{"formula": "Pt3Rh", "sg": "Pm-3m", "xc": "PBEsol", "remark": "doubtful", "enthalpy of mixing ΔH_mix with respect to pure Fm-3m rhodium and Fm-3m platinum [meV/atom]": -11.52}